compound & space group & case & method & calculated bandgap [eV] & expt. \\
\hline
GaInYN$_{3}$ & - & (100)-oriented film, thickness: approx. 11 Å, indexing: ordered cell, substitution: P for outermost N & HISS & 0.7 & - \\
Ni$_{2}$Nb & I4/mmm & - & HSEsol & 0.0 & - \\
Al$_{2}$CuRu$_{3}$ & P$\bar{3}$m1 & (10$\bar{1}$0) face, 14.5 Å thick film & r2SCAN+D3(BJ)-ATM & 0.0 & - \\
Zr5Ru4Cu & P4/mmm & - & HSE06 & 0.0 & - \\
InRuZr & Cmcm & (001) face, 11.0 Å thick film & r2SCAN+SOC & 0.0 & - \\
ordered Cd$_{0.75}$Zn$_{0.25}$S$_{0.25}$Te$_{0.75}$ & Amm2 & - & HSE06 & 0.9 & - \\
ordered BaSe$_{0.5}$Te$_{0.5}$ & P4/mmm & (110) face, 6.8 Å thick film & HISS+SOC & 2.8 & - \\
Ru$_{5}$Mo$_{3}$ & P$\bar{6}$m2 & (11$\bar{2}$0) face, 5.5 Å thick film & HISS & 0.0 & - \\
Zn$_{3}$S$_{2}$Te & P6$_{3}$mc & (10$\bar{1}$0) face, 10.3 Å thick film & PBEsol & 0.4 & - \\
Al$_{5}$CoNi & P4/mmm & - & HLE17 & 0.0 & - \\
SnPb$_{2}$S$_{3}$ & Pmmn & (010) face, 12.4 Å thick film & HSEsol & 1.1 & - \\
galena (PbS) & Fm-3m & - & optB88-vdW & 0.4 & band gap = 0.41 eV (cubic, 298 K) \\
Cu$_{4}$Ni$_{2}$Sc & I4/mmm & (101) face, 3.7 Å thick film & HSE06 & 0.0 & - \\
NiAgAl3 & R3m & (11-20) surface, 4.2 Å film & HSE12s & 0.0 & - \\
Ag$_{2}$K$_{2}$GeSe$_{4}$ & Fddd & (010) face, 10.2 Å thick film & HSE06 & 2.4 & bulk Ag2K2GeSe4 (orthorhombic): band gap = 2.0 eV \\
ordered In$_{0.2}$Ga$_{0.8}$P & R3m & (11$\bar{2}$0) face, 5.9 Å thick film & HSE06 & 1.0 & - \\
Sn$_{2}$In$_{3}$Au$_{3}$ & - & (110)-oriented film, ~10 Å thick ({110} of the parent tetragonal lattice), outermost In replaced by Ag & HSE06 & 0.0 & - \\
Ru2CoNi2Al5 & P4mm & (110) surface, 8.3 Å film & HSEsol & 0.0 & - \\
BiPt$_{2}$Y$_{2}$ & P4/mbm & (100) face, 3.9 Å thick film & BEEF-vdW & 0.0 & - \\
SnCu$_{2}$Sc$_{2}$ & Cmmm & (110) face, 11.8 Å thick film & HISS & 0.0 & - \\
ordered LaPSe$_{0.5}$S$_{0.5}$ & Pnma & - & HSE06 & 0.9 & - \\
GaNi$_{5}$Se$_{2}$ & I4/mmm & two-dimensional crystal, 2 monolayers & HISS & 0.0 & - \\
Zn$_{3}$ZrSc & - & (010)-oriented film, film thickness ~13 Å, plane indexed on the ordered lattice & HSE06 & 0.0 & - \\
Cs2GeCl4Br2 & I4/mmm & (101) surface, 11.9 Å film & SCAN+rVV10 & 2.2 & - \\